compound & space group & system & theory & volume [Å³ per atom] \\
\hline
Ti2Pt2Ag2InAl & P-4m2 & - & r²SCAN & 16.4 \\
HfZrCO & No. 160 & - & vdW-DF-cx & 12.4 \\
LuNi$_2$B$_2$C & No. 139 & +0.5% [001] uniaxial strain & SCAN & 10.3 \\
CaAlGa$_3$O$_7$ & No. 1 & - & SevenNet-0 (machine-learned potential) & 13.7 \\